| Compound | Space group | System | Theory | Polar optical phonon scattering rate of holes in the pure crystal at 600 K [per ps] | Seebeck coefficient calculated with AMSET at 600 K and a hole concentration of 10¹⁹ cm⁻³ [μV K⁻¹] |
|---|---|---|---|---|---|
| ordered PbSb0.25P0.75 | P-3 | temperature: 600, bands: hse06, carriers: holes, doping: 19 | AMSET without the carriers' screening of phonons (r2SCAN's bands fitted to HSE06's, with spin-orbit coupling) | 39.0 | 485 |
| Sn10Au3Ag3P12 | R3m | temperature: 600, bands: hse06, carriers: holes, doping: 19 | AMSET without the carriers' screening of phonons (r2SCAN's bands fitted to HSE06's, with spin-orbit coupling) | 45.4 | 481 |
| CdGe6Te7 | R3 | temperature: 600, bands: hse06, carriers: holes, doping: 19 | AMSET without the carriers' screening of phonons (r2SCAN's bands fitted to HSE06's, with spin-orbit coupling) | 48.7 | 402 |
| AuAgSb2Te2 | Cc | temperature: 600, bands: hse06, carriers: holes, doping: 19 | AMSET without the carriers' screening of phonons (r2SCAN's bands fitted to HSE06's, with spin-orbit coupling) | 17.4 | 425 |
| NaAgIn2Se4 | R-3m | temperature: 600, bands: hse06, carriers: holes, doping: 19 | AMSET without the carriers' screening of phonons (r2SCAN's bands fitted to HSE06's, with spin-orbit coupling) | 322.8 | 497 |
| Sb2TeSe2 | P-3m1 | temperature: 600, bands: hse06, carriers: holes, doping: 19 | AMSET without the carriers' screening of phonons (r2SCAN's bands fitted to HSE06's, with spin-orbit coupling) | 144.1 | 398 |
| AgCuWTe4 | I222 | temperature: 600, bands: hse06, carriers: holes, doping: 19 | AMSET without the carriers' screening of phonons (r2SCAN's bands fitted to HSE06's, with spin-orbit coupling) | 27.2 | 430 |
| SnPbGeTe3 | Cm | temperature: 600, bands: hse06, carriers: holes, doping: 19 | AMSET without the carriers' screening of phonons (r2SCAN's bands fitted to HSE06's, with spin-orbit coupling) | 78.6 | 356 |
| ordered PtSe0.2S0.8 | P4_2/m | temperature: 600, bands: hse06, carriers: holes, doping: 19 | AMSET without the carriers' screening of phonons (r2SCAN's bands fitted to HSE06's, with spin-orbit coupling) | 28.8 | 422 |